cubic PtSiS (P213), (001) slab, 5.8 Å slab by MACE-MPA-0 (machine-learned potential) -> surface energy per unit area 0.27 J/m^2
tetragonal LaBiScAlO6 (I-4) by DFT-PBEsol -> energy of mixing ΔE_mix (reference states: La2ScAlO6 and Bi2ScAlO6, both in space group I4/m) -1.893 meV atom⁻¹